Q: What does r2SCAN+rVV10 give for hydroxylated β-Ga2O3(010), with 5.8 terminal OH and 5.8 bridging OH per nm², after replacing 11.6 OH per nm² by F (1.37 nm² cell) (remark: a rebuilt layer, which a real surface needn't reach)?
A: The highest occupied state of the slab's upper half relative to the vacuum level is -9.56 eV and the conduction band edge of the slab's upper half on the absolute (vacuum) scale is -6.11 eV.

Task: estimate the r2SCAN+rVV10 result for initially bare a-HfO₂ after replacement of 2.5 O/nm² with Br (2 Br per O replaced) (1.20 nm² slab cell) (remark: a rebuilt layer, which a real surface needn't reach; one patch of a glass that a learned potential made).
Answer: highest occupied state of the slab's upper half relative to the vacuum level -6.94 eV and conduction band edge of the slab's upper half on the absolute (vacuum) scale -3.33 eV

Task: estimate the r2SCAN+rVV10 result for AlN(10-10), with one F on each top Al and one H on each top N, after adsorbing 2.2 HF per nm² (0.93 nm² slab cell) (remark: a rebuilt layer, which a real surface needn't reach).
Answer: highest occupied state of the slab's upper half relative to the vacuum level -6.39 eV and conduction band edge of the slab's upper half on the absolute (vacuum) scale -1.96 eV

Q: What does HSE06//r2SCAN+rVV10 give for a rutile-type TiO₂(110) slab with 2.6 HCl per nm² adsorbed on its originally bare surface (1.15 nm² slab cell) (remark: sensitive to the slab's thickness)?
A: The highest occupied state of the slab's upper half relative to the vacuum level is -8.39 eV and the conduction band edge of the slab's upper half on the absolute (vacuum) scale is -5.14 eV.

Task: estimate the HSE06//r2SCAN+rVV10 result for the surface obtained from hydroxylated MgO(111) (13.1 bridging OH per nm²) by 6.6 OH-to-Cl substitutions per nm² (0.92 nm² slab cell).
Answer: highest occupied state of the slab's upper half relative to the vacuum level -7.29 eV

Q: What does HSE06//r2SCAN+rVV10 give for InP(110) slab, initially bare, with F surface coverage of 2.7 atoms per square nanometre (1.47 nm² slab cell) (remark: a rebuilt layer, which a real surface needn't reach; r2SCAN+rVV10 missed its lab check on level shifts)?
A: The highest occupied state of the slab's upper half relative to the vacuum level is -5.64 eV and the conduction band edge of the slab's upper half on the absolute (vacuum) scale is -3.72 eV.

Q: What does r2SCAN+rVV10 give for HBr/SiO₂(0001) (α-quartz, 3.5 molecules nm⁻² adsorbed on the clean siloxane-bridged surface) (1.44 nm² slab cell) (remark: a rebuilt layer, which a real surface needn't reach)?
A: The highest occupied state of the slab's upper half relative to the vacuum level is -7.53 eV and the conduction band edge of the slab's upper half on the absolute (vacuum) scale is -1.72 eV.

Task: estimate the r2SCAN+rVV10 result for a rearranged form of amorphous Si3N4 with F and NH, after replacing 1.7 N per nm² by 3 F each (1.16 nm² cell) (remark: a rebuilt layer, which a real surface needn't reach; one patch of a glass that a learned potential made).
Answer: highest occupied state of the slab's upper half relative to the vacuum level -6.63 eV and conduction band edge of the slab's upper half on the absolute (vacuum) scale -2.19 eV

Q: What does HSE06//r2SCAN+rVV10 give for initially bare GaN(10-10), after adsorbing 3.0 HCl per nm² (0.99 nm² cell)?
A: The highest occupied state of the slab's upper half relative to the vacuum level is -7.53 eV and the conduction band edge of the slab's upper half on the absolute (vacuum) scale is -3.75 eV.

Task: estimate the HSE06//r2SCAN+rVV10 result for initially bare Si0.5Ge0.5(100), with buckled dimers (p(2×2)), after adsorbing 3.3 F per nm² (1.23 nm² slab cell) (remark: one random arrangement of the alloy; r2SCAN+rVV10 missed its lab check on level shifts).
Answer: highest occupied state of the slab's upper half relative to the vacuum level -6.09 eV and conduction band edge of the slab's upper half on the absolute (vacuum) scale -5.21 eV

Q: What does HSE06//r2SCAN+rVV10 give for fluorinated rutile SnO2(110), with 4.7 terminal F and 4.7 bridging F per nm², after replacing 0.8 O per nm² by 2 F each (1.29 nm² cell) (remark: a rebuilt layer, which a real surface needn't reach; sensitive to the slab's thickness)?
A: The highest occupied state of the slab's upper half relative to the vacuum level is -10.28 eV and the conduction band edge of the slab's upper half on the absolute (vacuum) scale is -7.38 eV.

Task: estimate the HSE06//r2SCAN+rVV10 result for the clean In₂O₃(111) surface of the bixbyite phase (1.78 nm² slab cell).
Answer: highest occupied state of the slab's upper half relative to the vacuum level -7.18 eV and conduction band edge of the slab's upper half on the absolute (vacuum) scale -4.80 eV